Computed values

rearranged bare C54-TiSi2(001) carrying 5.1 adsorbed O per nm², reaction O(g) → O(surface), lateral cell area of 1.57 nm²; rev-vdW-DF2//r²SCAN+rVV10 (remark: not checked against measurements; a rebuilt layer, which a real surface needn't reach); mean reaction energy (from zero up to this coverage) -7.14 eV
Ir(111), with a quarter layer of O in fcc hollows (2×2), after adsorbing 3.9 F per nm², reaction 1/2 F2(g) → F(surface), 1.02 nm² cell; rev-vdW-DF2//r²SCAN+rVV10 (remark: r2SCAN+rVV10 missed its lab check); mean reaction energy (from zero up to this coverage) -2.50 eV
initially bare Si0.5Ge0.5(100)-p(2×2) with buckled dimers after adsorption of 6.5 H per nm², reaction 1/2 H2(g) → H(surface), lateral cell area of 1.23 nm²; r²SCAN+rVV10 (remark: this method missed its lab check on metals; one random arrangement of the alloy); mean reaction energy (from zero up to this coverage) -0.85 eV; mean reaction energy (from 4.9 per nm² up to this coverage) -0.90 eV
O/Ag(100) with 24.1 O atoms nm⁻² adsorbed on the originally clean surface, reaction H2O(g) → O(surface) + H2(g), lateral cell area of 1.33 nm²; rev-vdW-DF2//r²SCAN+rVV10 (remark: r2SCAN+rVV10 missed its lab check; a rebuilt layer, which a real surface needn't reach; the slab may be too thin); mean reaction energy (from zero up to this coverage) 2.03 eV
β-Si3N4(10-10) (4.5 NH2 nm⁻², 4.5 NH nm⁻²) covered with 1.5 nm⁻² of adsorbed HCl, reaction HCl(g) → HCl(surface, split or whole), lateral cell area of 1.32 nm²; rev-vdW-DF2//r²SCAN+rVV10 (remark: not checked against measurements); mean reaction energy (from zero up to this coverage) -1.36 eV; mean reaction energy (from 0.8 per nm² up to this coverage) -1.26 eV
Ge(111), with one H on each top Ge atom, after adsorbing 9.6 H per nm², reaction 1/2 H2(g) → H(surface), 1.25 nm² cell; r²SCAN+rVV10 (remark: this method missed its lab check on metals; a rebuilt layer, which a real surface needn't reach); mean reaction energy (from zero up to this coverage) 0.21 eV; mean reaction energy (from 6.4 per nm² up to this coverage) 0.19 eV
O/Rh(111) with 1.3 O atoms nm⁻² adsorbed on the originally clean surface, reaction H2O(g) → O(surface) + H2(g), lateral cell area of 0.75 nm²; rev-vdW-DF2//r²SCAN+rVV10 (remark: r2SCAN+rVV10 missed its lab check; its electronic state is in doubt; r2SCAN+rVV10's magnetism here may be an artefact); mean reaction energy (from zero up to this coverage) 0.21 eV
initially bare tetragonal SrTiO3(001), SrO-ended, after replacing 7.4 O per nm² by S, reaction O(surface) + H2S(g) → S(surface) + H2O(g), lateral cell area of 1.21 nm²; HSE06//r²SCAN+rVV10 (remark: not checked against measurements; a rebuilt layer, which a real surface needn't reach); mean reaction energy (from zero up to this coverage) -0.31 eV; mean reaction energy (from 5.0 per nm² up to this coverage) 0.71 eV
initially bare MgO(100) with 8.5 × 10¹⁴ O cm⁻² replaced by S, reaction O(surface) + H2S(g) → S(surface) + H2O(g), lateral cell area of 1.41 nm²; rev-vdW-DF2//r²SCAN+rVV10 (remark: not checked against measurements; a rebuilt layer, which a real surface needn't reach); mean reaction energy (from zero up to this coverage) 0.82 eV; mean reaction energy (from 5.7 per nm² up to this coverage) 0.95 eV
Cl/Au(111) with 10.3 Cl atoms nm⁻² adsorbed on the originally clean surface, reaction HCl(g) → Cl(surface) + 1/2 H2(g), lateral cell area of 0.87 nm²; RPBE//r²SCAN+rVV10 (remark: r2SCAN+rVV10 missed its lab check; a rebuilt layer, which a real surface needn't reach); mean reaction energy (from zero up to this coverage) 0.50 eV
InP(110) surface carrying 12.2 adsorbed iodine atoms per nm², with no adsorbates beforehand, reaction 1/2 I2(g) → I(surface), lateral cell area of 1.47 nm²; r²SCAN+rVV10 (remark: this method missed its lab check on metals; a lower structure may exist; a rebuilt layer, which a real surface needn't reach); mean reaction energy (from zero up to this coverage) -0.99 eV; mean reaction energy (from 10.9 per nm² up to this coverage) -0.49 eV
diamond(111), with one H on each top C atom, after replacing 9.1 H per nm² by F, reaction H(surface) + 1/2 F2(g) → F(surface) + 1/2 H2(g), lateral cell area of 0.88 nm²; rev-vdW-DF2//r²SCAN+rVV10 (remark: r2SCAN+rVV10 missed its lab check on metals); mean reaction energy (from zero up to this coverage) -1.91 eV